HF-induced splitting of Ti(OH)2F-OTi(OH)3 (TiO2 model cluster) at its Ti–O bond under aqueous conditions, 3 addl. explicit H2O, 1 M etchant, alt. path (not lowest found), ligand association at the metal first | r²SCAN-D4/SMD//B3LYP-D4 (remark: this method missed its lab check; the metal has fewer neighbors than in many solids, so may react far more easily than its film; the metal may hold too few waters; ωB97M-V's barriers on metals are below measured ones; forms with a further bridge, which can be much lower, were left out) | ΔG‡(25 °C, largest rise from reactants or any earlier minimum) 44.8 kJ/mol
gaseous V(NtBu)F3, name: (tert-butylimido)trifluorovanadium | ωB97M-V without VV10//ωB97X-D3(BJ) (remark: not checked against measurements) | mean static electronic polarizability volume α′ 13.8 Å3
low-density amorphous InGaZnO4 (5.53 g/cm³), O atom (of those within 4 Å) whose 1s level changes most at an O vacancy (charge 0) | LAK with a full core hole on r²SCAN geometries (remark: such values missed their lab check; a learned potential made the glass; some sites may ionize in a larger cell; some sites include a lasting rearrangement of the glass) | shift of the O K-edge absorption threshold with respect to the same atom in the absence of the defect, maximum across 32 sites 0.61 eV | standard deviation (1σ) of the O K-edge absorption onset shift over 32 sites 0.38 eV | chemical shift of the O K-edge NEXAFS onset from the same atom's defect-free value, mean across the 5 sites with 2 Ga and 1 Zn in the first coordination shell -0.28 eV | chemical shift of the O K-edge NEXAFS onset from the same atom's defect-free value, mean across the 5 sites with 2 In and 1 Ga in the first coordination shell -0.18 eV | chemical shift of the O K-edge NEXAFS onset from the same atom's defect-free value, mean across the 4 sites with 1 In and 2 Ga in the first coordination shell -0.38 eV | per-atom defect-induced shift of the O K-edge onset, averaged over the 7 O sites coordinated by 1 In, 1 Ga and 1 Zn -0.36 eV
monoclinic HfO2, pair made of barium on the hafnium site and tungsten on the hafnium site (BaHf–WHf), charge +1, spin 1/2, about C1 symmetry, nucleus: W with 7 O at 1.79 to 2.25 Å, part of the defect, 4.68 Å from the atom with the most spin | r²SCAN on HSE06 geometries (remark: transition-metal guests' couplings missed their lab check; a lower, rearranged state exists; the isotropic part lacks core polarization; in a test radical the isotropic part was over 25% off the all-electron value) | dipolar hyperfine constant T(¹⁸³W) (A∥ = A_iso + 2T) 0.04 MHz
diamond cubic Si in No. 227, pair made of a substitutional bismuth dopant and a fluorine interstitial (Bi_Si–F_i), most favourable atomic arrangement for each defect charge | HSE06 | Ω_rel at q = 0 22.7 Å3 | formation energy sensitivity to equibiaxial tensile strain in the (001) plane for the defect with charge 0, ∂E_form/∂ε -175 meV/% | strain derivative of the defect formation energy for uniaxial stress along [110] (tensile strain positive), charge state 0, minimum over defect orientations -83 meV/% | maximum ∂E_form/∂ε over orientations, uniaxial tension along [110] with lateral relaxation, charge state 0 -80 meV/%
amorphous SiO2 with 4.1 OH per nm², band of the bend of OH bonded to Si (mixed with the rock of CH3 bonded to C; rock of CH3 bonded to N; the highest in wavenumber of 3 such; 2 modes per cell) at the reacting site before the step (O)2Hf(NEtMe)2* + H2O → (O)2Hf(NEtMe)(OH)* + HNEtMe (earlier: Hf(NEtMe)4 binds at O-H and loses NEtMe as HNEtMe, then the grafted group loses NEtMe as HNEtMe to another O-H), 1.5 nm² cell | PBEsol (remark: not checked against measurements; one small patch, and a learned potential made the glass; rough, from few k-points) | per-cell infrared absorption intensity summed over x and y in the surface plane 170 km/mol
4H-SiC in P63mc, Sc on C's site, 4H polytype, hexagonal (h) C site, charge +3, 2 unpaired electrons, Sc relaxed off the site, like an interstitial beside a vacancy, no free-carrier scattering, 1e20 defects/cm³ | HSE06 (partly with r²SCAN force constants) + T-matrix and Boltzmann transport (remark: the same calculation in r2SCAN missed its lab check on dopants that give free carriers; the defect's scattering is probably a little low; leaves out scattering by the defect's spin or reorientation; from a small supercell, whose images affect the defect strongly) | in-plane (⊥ c) lattice thermal conductivity at 300 K 153 W m-1 K-1 | phonon thermal conductivity parallel to the c-axis at T = 300 K 139 W m-1 K-1
C in No. 227, boron-vacancy complex (BC–VC), total magnetic moment 0 μB for q = +1 and 1 μB for q = 0 | DD-r²SCAN + one-dimensional multiphonon theory with HSE06 coupling (remark: other routes probably dominate; such values missed their lab check badly, and real capture can be far faster) | direct MPE hole capture cross section at 300 K (initial charge 0) 5.5e-19 cm²
corundum (Al2O3), iridium on the aluminum site (IrAl), net charge -2, spin quantum number 1, approx. C3 local symmetry | DD-PBE0 on HSE06 geometries (remark: this charge is never the stable one) | sum of Al atomic spin populations 0.01 electrons | sum of Ir atomic spin populations 1.56 electrons | sum of O atomic spin populations 0.43 electrons
fcc Ir Σ9 (221)[1-10] symmetrical tilt grain boundary with Mg impurity, 0.89 nm² per solute atom | RPBE (remark: the same calculation in r2SCAN missed its lab check) | impurity segregation energy from substitutional solution in bulk iridium, energetically most favourable site (negative if bound) -0.21 eV
the first transition state in the aqueous cleavage of the Si-B bond of SiH2(OH)-BH3⁻ (a cluster model of boron-doped silicon) by HF with H3O⁺, 3 further explicit waters, etchant at 1 mol/L, its parts already together, direct path with no adduct; at this point: H transfer | ωB97M-V/SMD//B3LYP-D4 | Si-B Wiberg bond order (bond to the leaving group) 0.97 | IAO net charge q(Si) of the central atom 0.98 e | leaving-boron IAO charge -0.59 e
RhSi in Pnma, Co migration by the vacancy mechanism, on Si's site, paired with a vacancy of Si, axes b < a < c | r2SCAN (remark: not checked against measurements; activation energies built on it missed their lab check) | activation energy for migration in the [010] direction 0.63 eV | upper bound on the 3D migration barrier 1.67 eV | highest saddle-point energy for solute jumps, relative to the most stable solute–vacancy pair 0.27 eV